Calculated properties

crystal, space group, theory, result
Mg2PbSnP4, No. 82, HSE06 with spin-orbit coupling, excess of the least direct gap over the band gap by HSE06 with spin-orbit coupling 0.00 eV; narrowing of HSE06's band gap by spin-orbit coupling 0.01 eV
Cu2Ga2Te3S, C2, HSE06 with spin-orbit coupling, excess of the least direct gap over the band gap by HSE06 with spin-orbit coupling 0.00 eV; narrowing of HSE06's band gap by spin-orbit coupling 0.16 eV
Cu2ZnGeSe2S2, Pmn21, HSE06 with spin-orbit coupling, excess of the least direct gap over the band gap by HSE06 with spin-orbit coupling 0.00 eV; narrowing of HSE06's band gap by spin-orbit coupling 0.01 eV
Bi3InS6, No. 160, HSE06 with spin-orbit coupling, excess of the least direct gap over the band gap by HSE06 with spin-orbit coupling 0.00 eV; narrowing of HSE06's band gap by spin-orbit coupling 0.64 eV
Ca2SbH, No. 129, HSE06 with spin-orbit coupling, excess of the least direct gap over the band gap by HSE06 with spin-orbit coupling 0.86 eV; narrowing of HSE06's band gap by spin-orbit coupling 0.09 eV
AgCuHgSiSe4, No. 82, HSE06 with spin-orbit coupling, excess of the least direct gap over the band gap by HSE06 with spin-orbit coupling 0.00 eV; narrowing of HSE06's band gap by spin-orbit coupling 0.07 eV
KBi2CuS4, No. 36, HSE06 with spin-orbit coupling, excess of the least direct gap over the band gap by HSE06 with spin-orbit coupling 0.00 eV; narrowing of HSE06's band gap by spin-orbit coupling 0.78 eV
Na2Pb3S4, No. 12, HSE06 with spin-orbit coupling, excess of the least direct gap over the band gap by HSE06 with spin-orbit coupling 0.00 eV
InSiSe3, R-3, HSE06 with spin-orbit coupling, excess of the least direct gap over the band gap by HSE06 with spin-orbit coupling 0.25 eV; narrowing of HSE06's band gap by spin-orbit coupling 0.01 eV
PbPt2O6, No. 162, HSE06 with spin-orbit coupling, excess of the least direct gap over the band gap by HSE06 with spin-orbit coupling 0.14 eV; narrowing of HSE06's band gap by spin-orbit coupling -0.09 eV
zirconium diselenide (ZrSe2), No. 164, HSE06 with spin-orbit coupling, excess of the least direct gap over the band gap by HSE06 with spin-orbit coupling 1.01 eV; narrowing of HSE06's band gap by spin-orbit coupling 0.16 eV
strontium indium sulfide (SrIn2S4), No. 62, HSE06 with spin-orbit coupling, excess of the least direct gap over the band gap by HSE06 with spin-orbit coupling 0.14 eV; narrowing of HSE06's band gap by spin-orbit coupling 0.00 eV
anti-Ruddlesden–Popper Ca4Bi2O, -, HSE06 with spin-orbit coupling, excess of the least direct gap over the band gap by HSE06 with spin-orbit coupling 0.34 eV; narrowing of HSE06's band gap by spin-orbit coupling 0.57 eV
ScAsTe, Pnma, HSE06 with spin-orbit coupling, excess of the least direct gap over the band gap by HSE06 with spin-orbit coupling 0.07 eV; narrowing of HSE06's band gap by spin-orbit coupling 0.04 eV
ScB3O6, No. 72, HSE06 with spin-orbit coupling, excess of the least direct gap over the band gap by HSE06 with spin-orbit coupling 0.00 eV; narrowing of HSE06's band gap by spin-orbit coupling 0.00 eV
Bi4Te5S, R-3m, HSE06 with spin-orbit coupling, excess of the least direct gap over the band gap by HSE06 with spin-orbit coupling 0.00 eV; narrowing of HSE06's band gap by spin-orbit coupling 0.52 eV
gamma-calcium orthogermanate, -, HSE06 with spin-orbit coupling, excess of the least direct gap over the band gap by HSE06 with spin-orbit coupling 0.09 eV; narrowing of HSE06's band gap by spin-orbit coupling 0.00 eV
Ba3In2O6, No. 139, HSE06 with spin-orbit coupling, excess of the least direct gap over the band gap by HSE06 with spin-orbit coupling 0.71 eV; narrowing of HSE06's band gap by spin-orbit coupling 0.00 eV
AgAsSe2, No. 166, HSE06 with spin-orbit coupling, excess of the least direct gap over the band gap by HSE06 with spin-orbit coupling 0.85 eV; narrowing of HSE06's band gap by spin-orbit coupling 0.01 eV
yttrium metaborate (YB3O6), No. 5, HSE06 with spin-orbit coupling, excess of the least direct gap over the band gap by HSE06 with spin-orbit coupling 0.15 eV; narrowing of HSE06's band gap by spin-orbit coupling 0.00 eV
LiTlSe, P4/nmm, HSE06 with spin-orbit coupling, excess of the least direct gap over the band gap by HSE06 with spin-orbit coupling 0.00 eV; narrowing of HSE06's band gap by spin-orbit coupling 0.12 eV
Ag3NbSe4, No. 215, HSE06 with spin-orbit coupling, excess of the least direct gap over the band gap by HSE06 with spin-orbit coupling 0.41 eV; narrowing of HSE06's band gap by spin-orbit coupling 0.04 eV
SnGe3Te4, R3m, HSE06 with spin-orbit coupling, excess of the least direct gap over the band gap by HSE06 with spin-orbit coupling 0.00 eV; narrowing of HSE06's band gap by spin-orbit coupling 0.04 eV
Tl2CdGeS4, No. 121, HSE06 with spin-orbit coupling, excess of the least direct gap over the band gap by HSE06 with spin-orbit coupling 0.00 eV; narrowing of HSE06's band gap by spin-orbit coupling 0.22 eV
zinc-blende GaSb, F-43m, HSE06 with spin-orbit coupling, excess of the least direct gap over the band gap by HSE06 with spin-orbit coupling 0.00 eV; narrowing of HSE06's band gap by spin-orbit coupling 0.24 eV
BaPt4As6, No. 15, HSE06 with spin-orbit coupling, excess of the least direct gap over the band gap by HSE06 with spin-orbit coupling 0.09 eV; narrowing of HSE06's band gap by spin-orbit coupling -0.06 eV
TeSe5, No. 5, HSE06 with spin-orbit coupling, excess of the least direct gap over the band gap by HSE06 with spin-orbit coupling 0.06 eV; narrowing of HSE06's band gap by spin-orbit coupling 0.07 eV
ZrTi2O6, No. 1, HSE06 with spin-orbit coupling, excess of the least direct gap over the band gap by HSE06 with spin-orbit coupling 0.00 eV; narrowing of HSE06's band gap by spin-orbit coupling 0.00 eV
cadmium sulfite (CdSO3), No. 14, HSE06 with spin-orbit coupling, excess of the least direct gap over the band gap by HSE06 with spin-orbit coupling 0.31 eV; narrowing of HSE06's band gap by spin-orbit coupling 0.00 eV
Ca5Al2Sb6, No. 55, HSE06 with spin-orbit coupling, excess of the least direct gap over the band gap by HSE06 with spin-orbit coupling 0.00 eV; narrowing of HSE06's band gap by spin-orbit coupling 0.08 eV
BeSnSb2, No. 122, HSE06 with spin-orbit coupling, excess of the least direct gap over the band gap by HSE06 with spin-orbit coupling 0.22 eV; narrowing of HSE06's band gap by spin-orbit coupling 0.23 eV
Bi3AuO6, No. 10, HSE06 with spin-orbit coupling, excess of the least direct gap over the band gap by HSE06 with spin-orbit coupling 0.03 eV; narrowing of HSE06's band gap by spin-orbit coupling -0.01 eV